DFT results

DFT-HSE06 run on RbTl2F7 (space group Cmmm) finished: lattice constant a = 6.889 Å, lattice constant b = 11.37 Å, lattice constant c = 4.343 Å, density = 6.126 g/cm³, mean distance to the nearest neighbour = 2.276 Å, shortest distance between two atoms = 2.178 Å
DFT-r2SCAN run on rhombohedral Cu3Ca (space group R-3m) finished: lattice constant a = 4.126 Å, lattice constant c = 14.72 Å
DFT-r2SCAN run on BiSrSe2F, Ti substitutional on Bi (Ti_Bi) in a sheet, 1 in 4 (remark: doubtful: the cells may differ in a second way, such as a distortion that only some of them made, so their differences needn't come from the stated change) finished: lattice constant a = 4.167 Å, height between the outermost atoms = 11.53 Å, change in area per atom = 1.680 %
DFT-r2SCAN run on rhombohedral Sn2Pb2SeTe3 (space group R3m), Sb substitutional on Te (Sb_Te) (next to 6 Sn), 16.7% Sb finished: lattice constant a = 4.464 Å, lattice constant c = 44.12 Å, mean distance from the doped site to its 6 nearest neighbours = 3.062 Å, change in volume per atom = -2.018 %
DFT-PBEsol run on ScInS2, (11-20) film, about 7 Å thick (on the ordered crystal's own axes) finished: lattice constant a = 6.353 Å, lattice constant b = 7.712 Å, mean distance to the nearest neighbour = 2.511 Å, height between the outermost atoms = 6.077 Å
DFT-r2SCAN run on rhombohedral Ti3N (space group R-3c) finished: lattice constant a = 5.132 Å, lattice constant c = 14.48 Å, density = 4.754 g/cm³, mean distance to the nearest neighbour = 2.067 Å, shortest distance between two atoms = 2.067 Å
DFT-HSE06 run on rhombohedral Cd8SSeTe6 (space group R3m) finished: lattice constant a = 4.545 Å, lattice constant c = 89.13 Å
DFT-r2SCAN run on orthorhombic RbHS (space group Cmcm) finished: lattice constant a = 4.959 Å, lattice constant b = 7.205 Å, lattice constant c = 8.716 Å